gas-phase dissociative ionization e⁻ + SiH2(SiMe3) → SiH(SiMe3) + H⁺ + 2 e⁻ / r2SCAN-D4//ωB97X-D3(BJ) (remark: not checked against measurements) / thermodynamic threshold (T = 0 K): 16.99 eV
reaction AsH(CF₃)(g) + e⁻ → AsH⁺(g) + CF₃(g) + 2e⁻ / r2SCAN-D4//ωB97X-D3(BJ) (remark: not checked against measurements) / thermodynamic threshold (T = 0 K): 12.19 eV
gas-phase electron-impact dissociative ionization ZnF(OH) + e⁻ → F⁺ + Zn(OH) + 2e⁻ / B2GP-PLYP-D3(BJ)//ωB97X-D3(BJ) (remark: not checked against measurements) / thermodynamic threshold (T = 0 K): 22.59 eV
gas-phase dissociative ionization e⁻ + PCl2(NEtMe) → PCl2 + NEtMe⁺ (rearranged) + 2 e⁻ / B2GP-PLYP-D3(BJ)//ωB97X-D3(BJ) (remark: not checked against measurements) / thermodynamic threshold (T = 0 K): 8.25 eV
gas-phase ion-pair formation e⁻ + SiCpMe2 → SiCpMe⁺ + CH3⁻ + e⁻ / CCSD(T)//ωB97X-D3(BJ) (remark: not checked against measurements) / thermodynamic threshold (T = 0 K): 9.30 eV
gas-phase dissociative electron attachment e⁻ + SiMe(NC4H8) → Si(NC4H8) + CH3⁻, ligand: pyrrolidino / r2SCAN-D4//ωB97X-D3(BJ) (remark: not checked against measurements) / thermodynamic threshold (T = 0 K): 2.97 eV
the gas-phase dissociative electron attachment e⁻ + TeO → Te + O⁻ / ωB97M-V//ωB97X-D3(BJ) (remark: not checked against measurements) / thermodynamic threshold (T = 0 K): 2.10 eV
e + GaH₃(THF) → GaH₂(THF) + H⁻ (dissociative attachment, gas phase), thf: tetrahydrofuran / ωB97M-V//ωB97X-D3(BJ) (remark: not checked against measurements) / thermodynamic threshold (T = 0 K): 2.77 eV
dissociative electron attachment to gas-phase InCl₂(PH₃) yielding InCl(PH₃)⁻ + Cl / CCSD(T)//ωB97X-D3(BJ) (remark: not checked against measurements) / thermodynamic threshold (T = 0 K): 1.66 eV
gas-phase dissociative electron attachment e⁻ + In(iPr)3 → In(iPr)2 + iPr⁻ / B2GP-PLYP-D3(BJ)//ωB97X-D3(BJ) (remark: not checked against measurements) / thermodynamic threshold (T = 0 K): 2.53 eV
gas-phase ion-pair formation e⁻ + TiCl2(OEt) → TiCl(OEt)⁺ + Cl⁻ + e⁻ / ωB97M-V//ωB97X-D3(BJ) (remark: not checked against measurements) / thermodynamic threshold (T = 0 K): 8.16 eV
gas-phase dissociative ionization e⁻ + HfMe(OMe) → HfMe + OCH3⁺ (rearranged) + 2 e⁻ / r2SCAN-D4//ωB97X-D3(BJ) (remark: not checked against measurements) / thermodynamic threshold (T = 0 K): 12.30 eV
electron-impact ion-pair formation from gas-phase MoFCl₄ giving MoCl₄⁺ and F⁻ / ωB97M-V//ωB97X-D3(BJ) (remark: not checked against measurements) / thermodynamic threshold (T = 0 K): 8.84 eV
electron-impact ion-pair formation from gas-phase ZnH(SiH₃) giving Zn(SiH₃)⁺ and H⁻ / B2GP-PLYP-D3(BJ)//ωB97X-D3(BJ) (remark: not checked against measurements) / thermodynamic threshold (T = 0 K): 9.39 eV
gas-phase EI fragmentation LuI₃ + e⁻ → [LuI₂]⁺ + I + 2e⁻ / CCSD(T)//ωB97X-D3(BJ) (remark: not checked against measurements) / thermodynamic threshold (T = 0 K): 10.49 eV
gas-phase dissociative electron attachment e⁻ + SnMe4 → SnMe3 + CH3⁻ / B2GP-PLYP-D3(BJ)//ωB97X-D3(BJ) (remark: not checked against measurements) / thermodynamic threshold (T = 0 K): 2.98 eV
gas-phase dissociative ionization e⁻ + GaMeEt → GaEt + CH3⁺ + 2 e⁻ / r2SCAN-D4//ωB97X-D3(BJ) (remark: not checked against measurements) / thermodynamic threshold (T = 0 K): 11.64 eV
dissociative electron attachment to gas-phase SbBr₂(NH₂) forming NH₂⁻ and SbBr₂ / B2GP-PLYP-D3(BJ)//ωB97X-D3(BJ) (remark: not checked against measurements) / thermodynamic threshold (T = 0 K): 2.11 eV
gas-phase dissociative ionization e⁻ + AlH2(iBu) → AlH2 + iBu⁺ (rearranged) + 2 e⁻ / r2SCAN-D4//ωB97X-D3(BJ) (remark: not checked against measurements) / thermodynamic threshold (T = 0 K): 9.48 eV
dissociative electron capture by gaseous Mo(CO)(N₂) to form the Mo(N₂)⁻ anion and neutral CO / CCSD(T)//ωB97X-D3(BJ) (remark: not checked against measurements; a ground state's spin is unsure) / thermodynamic threshold (T = 0 K): 0.30 eV
the gas-phase dissociative electron attachment e⁻ + HfH4 → HfH3 + H⁻ / B2GP-PLYP-D3(BJ)//ωB97X-D3(BJ) (remark: not checked against measurements) / thermodynamic threshold (T = 0 K): 2.80 eV
gas-phase dissociative ionization e⁻ + SiH2(NCMe) → SiH2 + MeCN⁺ + 2 e⁻, NCMe: acetonitrile / B2GP-PLYP-D3(BJ)//ωB97X-D3(BJ) (remark: not checked against measurements) / thermodynamic threshold (T = 0 K): 12.97 eV
the gas-phase dissociative ionization e⁻ + TeOF3 → TeOF2⁺ + F + 2 e⁻ / PBE0-D3(BJ)//ωB97X-D3(BJ) (remark: not checked against measurements) / thermodynamic threshold (T = 0 K): 12.86 eV
gas-phase ion-pair formation e⁻ + VO(OMe)2 → VO(OMe)⁻ + OCH3⁺ (rearranged) + e⁻ / CCSD(T)//ωB97X-D3(BJ) (remark: not checked against measurements; some of this molecule's thresholds have a large triples correction) / thermodynamic threshold (T = 0 K): 10.47 eV
the gas-phase dissociative electron attachment e⁻ + GeMeCl → GeCl + CH3⁻ / r2SCAN-D4//ωB97X-D3(BJ) (remark: not checked against measurements) / thermodynamic threshold (T = 0 K): 2.65 eV
gas-phase dissociative ionization e⁻ + TeEtF → TeF⁺ + C2H5 + 2 e⁻ / r2SCAN-D4//ωB97X-D3(BJ) (remark: not checked against measurements) / thermodynamic threshold (T = 0 K): 11.15 eV
electron-impact ion-pair formation from gas-phase Mo(C₂H₄)(CO)₃ producing Mo(CO)₃⁻ and C₂H₄⁺ / B2GP-PLYP-D3(BJ)//ωB97X-D3(BJ) (remark: not checked against measurements) / thermodynamic threshold (T = 0 K): 10.29 eV
gas-phase dissociative electron attachment e⁻ + S(OH)(OiPr) → S(OH) + OiPr⁻ / r2SCAN-D4//ωB97X-D3(BJ) (remark: not checked against measurements) / thermodynamic threshold (T = 0 K): 0.96 eV
gas-phase dissociative ionization e⁻ + HiPr-amd → (CH3)2CHNHC(CH3)NC(CH3)2 + H⁺ + 2 e⁻, parent molecule: N,N'-diisopropylacetamidine / PBE0-D3(BJ)//ωB97X-D3(BJ) / thermodynamic threshold (T = 0 K): 17.12 eV
gas-phase dissociative electron attachment e⁻ + TaCl4(dmp) → TaCl4⁻ + dmp, dmp: 3-dimethylaminopropyl / ωB97M-V//ωB97X-D3(BJ) (remark: not checked against measurements; a ground state's spin is unsure) / thermodynamic threshold (T = 0 K): 1.28 eV
electron-impact ion-pair formation from gas-phase VOF₂ giving VOF⁺ and F⁻ / r2SCAN-D4//ωB97X-D3(BJ) (remark: not checked against measurements) / thermodynamic threshold (T = 0 K): 11.25 eV
gas-phase EI fragmentation NClBr₂ + e⁻ → [NClBr]⁺ + Br + 2e⁻ / ωB97M-V//ωB97X-D3(BJ) (remark: not checked against measurements) / thermodynamic threshold (T = 0 K): 10.82 eV